First-principles data

## Ba2Pt in P42/mnm
r²SCAN results
volume-specific absorption cross-section σ_abs/V of a small sphere in H₂O (400–700 nm): 30 μm²/μm³
volume-specific absorption cross-section σ_abs/V of a small sphere in H₂O (700–1350 nm): 7.4 μm²/μm³

## NbZr2Hf3N6 in C2/m
r²SCAN results
volume-specific absorption cross-section σ_abs/V of a small sphere in H₂O (400–700 nm): 40 μm²/μm³
volume-specific absorption cross-section σ_abs/V of a small sphere in H₂O (700–1350 nm): 1.7 μm²/μm³

## ZnRu2Nb2 in Cmcm
r²SCAN results
volume-specific absorption cross-section σ_abs/V of a small sphere in H₂O (400–700 nm): 7.3 μm²/μm³
volume-specific absorption cross-section σ_abs/V of a small sphere in H₂O (700–1350 nm): 3.4 μm²/μm³

## RuFePuU in F-43m
r²SCAN results
volume-specific absorption cross-section σ_abs/V of a small sphere in H₂O (400–700 nm): 8.0 μm²/μm³
volume-specific absorption cross-section σ_abs/V of a small sphere in H₂O (700–1350 nm): 2.1 μm²/μm³